gas-phase reaction Hf(CH3O)3Cp + HOSiH2OSiH2OH → Hf(OSiH2OSiH2OH)(CH3O)3 + CpH, second reactant: a molecular model of a pair of neighbouring silanols; surface modeled: silica by ωB97X-D3(BJ) (remark: another of the model's groups binds in the highest saddle, which may lie too low) → activation entropy at 298 K and 1 bar (from separated reactants, singlet path) -222.3 J/(mol K), zero-point contribution to the activation enthalpy (from separated reactants, singlet path) -7.3 kJ/mol